First-principles data

| Formula | Space group | Functional | Result | experiment |
|---|---|---|---|---|
| B3 BeTe | - | r²SCAN | volumetric mass density 4.99 g cm⁻³; ΔE vs. competing phases -465 meV/atom; cohesion energy 3.50 eV atom⁻¹ | density = 5.09 g/cm³ (zincblende, calculated (X-ray) density), cohesive energy = 661 kJ/mol (heats of formation) |
| orthorhombic TaHfSi | Ima2, No. 46 | r²SCAN | volumetric mass density 12.53 g cm⁻³; ΔE vs. competing phases 59 meV/atom; cohesion energy 7.01 eV atom⁻¹; DOS at E_F 0.52 per eV per atom | - |
| monoclinic Ta4Cu2O11 | P21/c, No. 14 | r2SCAN+U | volumetric mass density 8.16 g cm⁻³; ΔE vs. competing phases 21 meV/atom | - |
| TlPbMn2SeBr5 | Amm2 | r2SCAN+U+rVV10 | volumetric mass density 5.99 g cm⁻³; ΔE vs. competing phases 11 meV/atom | - |
| orthorhombic Ta2NdO6 | Pmma, No. 51 | r²SCAN | volumetric mass density 8.16 g cm⁻³; ΔE vs. competing phases 63 meV/atom; DOS at E_F 0.31 per eV per atom | - |
| Rb3Cu5Se5 | Cmcm | r2SCAN+rVV10 | volumetric mass density 4.23 g cm⁻³; cohesion energy 3.38 eV atom⁻¹; DOS at E_F 0.241 per eV per atom | - |
| BaEuF4 | P21/m | r²SCAN | volumetric mass density 6.22 g cm⁻³; ΔE vs. competing phases 25 meV/atom; cohesion energy 5.40 eV atom⁻¹ | - |
| cubic ZrLiSe2 | Fd-3m, No. 227 | r²SCAN | volumetric mass density 5.27 g cm⁻³; ΔE vs. competing phases 49 meV/atom; cohesion energy 4.60 eV atom⁻¹; DOS at E_F 0.43 per eV per atom | - |